First-principles data

1. AuCuSn2 [Pmma]: PBE electronic density of states near the Fermi level (within about 0.2 eV) 0.364 states/eV per atom
2. 1T'-TaTe2 [C2/m]: LDA (VWN) electronic density of states near the Fermi level (within about 0.2 eV) 0.363 states/eV per atom